First-principles data

We ran DFT (r2SCAN) on Pd1 Si1 Ti1 (P4/nmm) and found that its atomic volume is 15.0 Å³/atom.
We ran LDA (VWN) on Co5 Ge3 Ni1 (P63/mcm) (at 6 GPa) (remark: doubtful: the smearing may have much effect on the result) and found that its max. atomic spin moment ms is 0.000 μ_B.
We ran r2SCAN+SOC on Cs1 Fe2 P2 (I4/mmm) (on the lattice of CsFe2As2) (remark: doubtful) and found that its magnetic moment per atom is 0.25 μ_B/atom.
When Y2FeC (Immm) (spins ferromagnetic) is calculated with AM05, the formation energy per atom is -0.22 eV atom⁻¹.